Computed values

Crystal  Space group  Theory  Remark  C11 [GPa]  C12 [GPa]  C13 [GPa]  C33 [GPa]  C44 [GPa]
InAuO  P4/mmm  SevenNet-l3i5 (machine-learned potential)  doubtful: it relaxed to a cell whose proportions differ from the given one's by over 8%  159.1  139.4  6.21  153.5  10.70